Q: What does harmonic transition-state theory on r2SCAN+rVV10//rev-vdW-DF2 give for the reaction H2* → 2 H* on Al/Co-terminated CoAl(110) precovered with 14.3 Al per nm² (0.91 nm² cell) (remark: the same calculation in rev-vdW-DF2 missed its lab check on clean surfaces' barriers; the slab's lower magnetic state isn't used)?
A: The log10 of the reverse rate coefficient in s⁻¹ per surface site at 300 °C, for unit coverages of the reacting species is -0.4 and the log10 of the reactive sticking probability at 300 °C is -6.7.

Q: What does harmonic transition-state theory on optB88-vdW//rev-vdW-DF2 give for the reaction SiHCl3* → SiCl3* + H* on Ni-terminated δ-Ni2Si(100) (axes b < a < c) precovered with 2.9 PF3 per nm² (1.05 nm² cell) (remark: the same calculation in rev-vdW-DF2 missed its lab check on clean surfaces' barriers; the layer rearranges into a higher form than its reference, and a lower one may exist)?
A: The log10 of the reverse rate coefficient in s⁻¹ per surface site at 300 °C, for unit coverages of the reacting species is 8.6 and the log10 of the reactive uptake coefficient at 300 °C, excluding site blocking by the layer is 0.0.

Q: What does harmonic transition-state theory on RPBE//rev-vdW-DF2 give for the reaction Al(CH3)3* + NiCl2* → Al(CH3)3Cl* + NiCl* on the Al-terminated NiAl(100) surface (remark: a bond is so stretched that an adsorbate may be little more than its pieces; only an estimate, as no saddle converged; further bonds break past the saddle)?
A: The log10 of the reverse rate coefficient in s⁻¹ per surface site at 300 °C, for unit coverages of the reacting species is 11.8.

Q: What does harmonic transition-state theory on rev-vdW-DF2 give for adsorbed CH3CNCH2 splitting into adsorbed CH3C and CH2N on θ-CuAl2(101) (Al/Cu-terminated) (remark: this method missed its lab check on barriers; a lower minimum than the products' lies just after the saddle)?
A: The log10 of the reverse rate coefficient in s⁻¹ per surface site at 300 °C, for unit coverages of the reacting species is 3.6.

Q: What does harmonic transition-state theory on RPBE//rev-vdW-DF2 give for CO2(a) → CO(a) + O(a) on the Ir(100) facet?
A: The log10 of the reverse rate coefficient in s⁻¹ per surface site at 300 °C, for unit coverages of the reacting species is 1.6 and the log10 of the reactive sticking probability at 300 °C is -9.3.

Task: estimate the harmonic transition-state theory on r2SCAN+rVV10//rev-vdW-DF2 result for the surface reaction RuH(PF3)2_ads → RuH(PF3)_ads + PF3_ads at the Al/Ru-terminated (110) surface of RuAl (remark: the same calculation in rev-vdW-DF2 missed its lab check on barriers; a ligand is bound by another atom than usual; the slab's lower magnetic state isn't used).
Answer: log10 of the reverse rate coefficient in s⁻¹ per surface site at 300 °C, for unit coverages of the reacting species 2.6

Q: What does harmonic transition-state theory on r2SCAN+rVV10//rev-vdW-DF2 give for the fragmentation of surface-bound AlH(CH3)2 into surface-bound AlH(CH3) and CH3 on aluminum-terminated Al3Ta(110) with 17.2 predeposited aluminum atoms per square nanometer (1.4 nm² of surface per periodic cell) (remark: the same calculation in rev-vdW-DF2 missed its lab check on clean surfaces' barriers; the surface itself rearranges; the barrier may be too high, as the path starts above the reactants' lowest state)?
A: The log10 of the reverse rate coefficient in s⁻¹ per surface site at 300 °C, for unit coverages of the reacting species is 11.8.

Task: estimate the harmonic transition-state theory on optB88-vdW//rev-vdW-DF2 result for the reaction Ru(cyclo[CH2CHCHCHCHCH])(cymene)* → Ru(cymene)* + cyclo[CH2CHCHCHCHCH]* on Ru(10-11) (cymene: p-cymene) (remark: the same calculation in rev-vdW-DF2 missed its lab check on barriers; only an estimate, as no saddle converged).
Answer: log10 of the reverse rate coefficient in s⁻¹ per surface site at 300 °C, for unit coverages of the reacting species 5.6

Q: What does harmonic transition-state theory on r2SCAN+rVV10//rev-vdW-DF2 give for CCHC* → CHC* + C* on an Si-terminated (210) surface of HfSi, with the axis convention b < c < a (remark: the same calculation in rev-vdW-DF2 missed its lab check on barriers; the surface itself rearranges)?
A: The log10 of the reverse rate coefficient in s⁻¹ per surface site at 300 °C, for unit coverages of the reacting species is 2.7.

Q: What does harmonic transition-state theory on r2SCAN+rVV10//rev-vdW-DF2 give for Al(CH3CH(CH2)CH3)I2_ads → AlI2_ads + CH3CH(CH2)CH3_ads on Al-terminated D023-ZrAl3(110) (remark: the same calculation in rev-vdW-DF2 missed its lab check on barriers; no saddle, as the path falls straight to the products; a reactant or product has no intact minimum)?
A: The log10 of the reverse rate coefficient in s⁻¹ per surface site at 300 °C, for unit coverages of the reacting species is 11.4.

Q: What does harmonic transition-state theory on RPBE//rev-vdW-DF2 give for SiHCl3* → SiHCl2* + Cl* on Si-terminated IrSi(011) (b < a < c) with 5.1 F nm⁻² preadsorbed (1.57 nm² of surface per periodic cell) (remark: the saddle has no imaginary mode on a rigid slab; the saddle is mainly another motion than the bond's breaking)?
A: The log10 of the reverse rate coefficient in s⁻¹ per surface site at 300 °C, for unit coverages of the reacting species is 0.7 and the log10 of the reactive uptake coefficient at 300 °C, excluding site blocking by the layer is -23.4.

Task: estimate the harmonic transition-state theory on RPBE//rev-vdW-DF2 result for N2* → 2 N* on Si/Ti-terminated Ti5Si3(0001) (remark: the program warned about an electronic state; an adsorbed atom has sunk below the surface).
Answer: log10 of the reverse rate coefficient in s⁻¹ per surface site at 300 °C, for unit coverages of the reacting species -40.6

Task: estimate the harmonic transition-state theory on optB88-vdW//rev-vdW-DF2 result for the reaction Si2H6* + Cl* → SiH3SiH2* + HCl* on Si-terminated Mo5Si3(110) (remark: the same calculation in rev-vdW-DF2 missed its lab check on barriers; only an estimate, as no saddle converged; a reactant or product has no intact minimum).
Answer: log10 of the reverse rate coefficient in s⁻¹ per surface site at 300 °C, for unit coverages of the reacting species 9.4

Q: What does harmonic transition-state theory on rev-vdW-DF2 give for SiH2F2* → SiH2F* + F* on Co/Si-terminated CoSi2(110) (remark: this method missed its lab check on barriers; a lower path, on which other bonds change too, may exist; it probably has a faster way to split; a reactant or product has no intact minimum)?
A: The log10 of the reverse rate coefficient in s⁻¹ per surface site at 300 °C, for unit coverages of the reacting species is 0.2.

Q: What does harmonic transition-state theory on optB88-vdW//rev-vdW-DF2 give for the reaction Ni(tmeda)Cl2* + Al(CH3)3* → Ni(tmeda)Cl* + Al(CH3)3Cl* on Ni(111) (tmeda: tetramethylethylenediamine) (remark: the same calculation in rev-vdW-DF2 missed its lab check on barriers; a bond is so stretched that an adsorbate may be little more than its pieces; the path may rise further; only an estimate, as no saddle converged)?
A: The log10 of the reverse rate coefficient in s⁻¹ per surface site at 300 °C, for unit coverages of the reacting species is 6.0.

Task: estimate the harmonic transition-state theory on RPBE//rev-vdW-DF2 result for SiH3Cl* dissociation into SiH2Cl* and H* on the Si-terminated (112) surface of tetragonal WSi2 with 8.0 preadsorbed Cl atoms per nm² (1.24 nm² of surface per periodic cell) (remark: the surface itself rearranges; the layer rearranges into a lower form than its reference; the layer rearranges into a higher form than its reference, and a lower one may exist; the layer has a lower arrangement that the search missed; may include a further rebuilding of the surface).
Answer: log10 of the reverse rate coefficient in s⁻¹ per surface site at 300 °C, for unit coverages of the reacting species 1.2

Q: What does harmonic transition-state theory on r2SCAN+rVV10//rev-vdW-DF2 give for Si3H8(ads) → SiH3SiHSiH3(ads) + H(ads) on NbSi2(10-12) (Si termination, I precoverage 5.2 nm⁻²) (1.53 nm² of surface per periodic cell) (remark: the same calculation in rev-vdW-DF2 missed its lab check on clean surfaces' barriers; the surface itself rearranges; the layer rearranges into a higher form than its reference, and a lower one may exist)?
A: The log10 of the reverse rate coefficient in s⁻¹ per surface site at 300 °C, for unit coverages of the reacting species is 5.7.

Q: What does harmonic transition-state theory on optB88-vdW//rev-vdW-DF2 give for hydrogen transfer to the surface (SiH3CH3* → SiH2CH3* + H*) on Si-terminated Mo3Si(110) with an initial Si adatom density of 17.7 nm⁻² (1.35 nm² of surface per periodic cell) (remark: the same calculation in rev-vdW-DF2 missed its lab check on clean surfaces' barriers; the surface itself rearranges; the layer rearranges into a lower form than its reference; the search may have missed a lower arrangement of the layer)?
A: The log10 of the reverse rate coefficient in s⁻¹ per surface site at 300 °C, for unit coverages of the reacting species is 1.3.

Q: What does harmonic transition-state theory on optB88-vdW//rev-vdW-DF2 give for the surface step Co(CH2CHCH2)(CO)3* + O* → Co(CH2CHCH2)(CO)2* + CO2* on the (0001) face of cobalt (remark: the same calculation in rev-vdW-DF2 missed its lab check on barriers; the saddle is only one stage's, and another may be higher; DFT didn't follow the whole path)?
A: The log10 of the reverse rate coefficient in s⁻¹ per surface site at 300 °C, for unit coverages of the reacting species is 3.6.

Q: What does harmonic transition-state theory on RPBE//rev-vdW-DF2 give for the reaction Al(CH3CH(CH2)CH3)2(iPr-amd)* → Al(CH3CH(CH2)CH3)(iPr-amd)* + CH3CH(CH2)CH3* on Al-terminated Ni2Al3(10-11) (iPr-amd: N,N'-diisopropylacetamidinate)?
A: The log10 of the reverse rate coefficient in s⁻¹ per surface site at 300 °C, for unit coverages of the reacting species is -6.5 and the log10 of the reactive sticking probability at 300 °C is -24.3.

Q: What does harmonic transition-state theory on RPBE//rev-vdW-DF2 give for the Si3H8* → SiH3SiH2* + SiH3* step on a mixed Co/Si-terminated CoSi(100) slab carrying 3.4 co-adsorbed CH2CHCH2 per nm² (1.17 nm² of surface per periodic cell) (remark: the layer rearranges into a higher form than its reference, and a lower one may exist; the barrier may be far too high, as the path may not begin at the reactant's lowest pose; a lower path, on which other bonds change too, may exist)?
A: The log10 of the reverse rate coefficient in s⁻¹ per surface site at 300 °C, for unit coverages of the reacting species is -9.4.

Task: estimate the harmonic transition-state theory on RPBE//rev-vdW-DF2 result for the reaction RhCp(CO)2* → RhCp(CO)* + CO* on Rh(111) (remark: an adsorbate's ring lies on the surface, and has nearly left its metal; it probably has a faster way to split).
Answer: log10 of the reverse rate coefficient in s⁻¹ per surface site at 300 °C, for unit coverages of the reacting species 12.4

Q: What does harmonic transition-state theory on RPBE//rev-vdW-DF2 give for bond scission Si3H8* → SiH3SiHSiH3* + H* on Ni/Si-terminated NiSi(111) bearing 1.9 coadsorbed dimethylaminopropoxide (dmap) per nm² (1.54 nm² cell, dmap: 1-dimethylamino-2-propoxide) (remark: the layer rearranges into a lower form than its reference; the layer has a lower arrangement that the search missed)?
A: The log10 of the reverse rate coefficient in s⁻¹ per surface site at 300 °C, for unit coverages of the reacting species is 2.0.

Q: What does harmonic transition-state theory on rev-vdW-DF2 give for the surface reaction SiBr3I_ads → SiBr3_ads + I_ads on C54-type TiSi2(131) terminated by both Si and Ti atoms (axis convention a < b < c) (remark: this method missed its lab check on barriers; it probably has a faster way to split; no saddle, as the path falls straight to the products)?
A: The log10 of the reverse rate coefficient in s⁻¹ per surface site at 300 °C, for unit coverages of the reacting species is 0.7 and the log10 of the reactive sticking probability at 300 °C is 0.0.